Computed values

PBEsol on HSE06 geometries run on zinc-blende GaAs, N-for-As substitution neighboring the H interstitial, charge 0, spin 1/2, about C3v symmetry, nucleus: As with 4 Ga at 2.45 to 2.46 Å, 10.3 Å from the atom with the most spin, mean of 3 alike finished: eQV_zz/h at the ⁷⁵As nucleus = 2.06 MHz, N↑ − N↓ in the atom's Voronoi cell = 0.003 electrons